- densified SiO2 glass, one triplet O2 molecule, in the ring of 10 Si and 10 O atoms forming one cell's bottleneck, centred 1.98 Å from the nearest atom of the undisturbed network, closest approach 2.37 Å (O to O): PBE0-D3(BJ) on r²SCAN+rVV10 geometries (remark: not checked against measurements; the glass is a bond-switching model; the search can miss sites where the gas takes an electron or reacts) bottleneck energy of the easiest permeation path through the glass, relative to the permeant in vacuum 1.76 eV, diffusion barrier (highest point on the lowest-barrier path through the glass, relative to the lowest-energy site) 1.73 eV
- hydrogenated amorphous silicon carbon nitride (SiCN:H) with 39 at.% H (model composition Si36N22C28H54), one CO2 molecule: rev-vdW-DF2 on r²SCAN+rVV10 geometries (remark: not checked against measurements; the glass is a bond-switching model; for the intact gas, which may also react with the glass; in some cells the top is approximate, as no saddle converged) median percolation barrier for permeation through 5 glass cells, each measured from the free gas 0.32 eV, overall diffusion barrier along the optimal minimum-energy path (MEP) through the glass, referenced to the lowest-energy site (5-cell median) 0.70 eV